DFT results

Compound  System  Method  Remark  Result
interstitial hydrogen in amorphous indium silicon oxide (In:Si = 5:1)  155-atom sample no. 3, Fermi level at the conduction band minimum, against ½H2  HSE06 (relaxed in HSE06)  a learned potential made the glass; the activation energy is too high, to judge by measurements on In-Ga-Zn oxides  sum of the lowest formation energy and the long-range migration barrier, charge +1 0.18 eV
zircon-type ZrSiO₄  complex of a nitrogen substitutional on oxygen and a phosphorus substitutional on silicon, in its lowest form at each charge  HSE06  not checked against measurements  (0/-2) charge transition level above the VBM at -1.5% hydrostatic volume change 6.171 eV; (0/-2) charge transition level above the VBM at +1.5% hydrostatic volume change 5.982 eV; CTL (0/-2) referenced to the valence band edge, -2% in-plane biaxial strain on (001) 6.101 eV; CTL (0/-2) referenced to the valence band edge, +2% in-plane biaxial strain on (001) 6.043 eV; thermodynamic transition level (0/-2) relative to the valence band maximum, uniaxial stress along [100] giving -1% strain, energetically preferred orientation 6.082 eV; thermodynamic transition level (0/-2) relative to the valence band maximum, uniaxial stress along [100] giving +1% strain, energetically preferred orientation 6.073 eV
bare Ga₂O₃(010) in its β phase  ordered monolayer of the alcohol C12H26O (R-OH → RO* + H*, R = dodecyl, H* on a surface anion)  r²SCAN+rVV10 on rev-vdW-DF2 geometries  not checked against measurements; the uncoated surface has a lower, rebuilt form; a small difference, which magnifies errors  grafting energy per additional molecule between grafting densities of 2.91 and 4.37 nm⁻² (negative = favourable) -2.5 eV
alpha-cristobalite SiO₂ (101) surface carrying 4.9 × 10¹⁴ single silanols/cm²  band of the torsion of OH bonded to Ru (mixed with the torsion of OH bonded to Si; one mode per cell) at the reacting site after the step O-Ru(C5H5)* + H2O → O-Ru(OH)* + CpH (earlier: RuCp2 binds at O-H and loses Cp as CpH), 1.6 nm² cell  r²SCAN+rVV10  the product may have lower forms; less sure, as it couples to atoms that were held  share of the assigned vibration in the band 60 %